Computed values

* baddeleyite-type hafnium oxide, Ru<sub>Hf</sub> defect, net spin 2 μB at charge +2 and 3 μB at charge +1: hybrid DFT (HSE06) (remark: a lower electronic state was found; the host also self-traps holes; such barriers missed their lab check, and real ones can be far lower) height of the crossing point above the initial-state minimum in the configuration coordinate diagram, hole capture at q = +1 0.15 eV